B vacancy in B6P in R-3m (site 18h at 0.1 0.9 0.38) was studied in HSE06, where its transition level above valence band (+1/0) equals 1.08 eV, its transition level below conduction band (+1/0) equals 2.14 eV, its transition level above valence band (0/-1) equals 1.78 eV, its transition level below conduction band (0/-1) equals 1.44 eV, its transition level above valence band (-1/-2) equals 3.04 eV and its transition level below conduction band (-1/-2) equals 0.17 eV.
Within r2SCAN+rVV10, LaB in Cmcm is found to have a net moment of 0.00 μB/atom.
Sr2NiIrZn6 in R-3m was studied in r²SCAN, where its field gradient Vzz (Ir) equals 3.49 ×10²¹ V/m², its field gradient's asymmetry (Ir) equals 0.03, its quadrupole coupling size (Ir) equals 68.9 MHz and its highest NQR line (Ir) equals 34.4 MHz.
Within RPBE, ZrCl3 in P63/mcm is found to have a spin moment of Zr of 0.00 μB.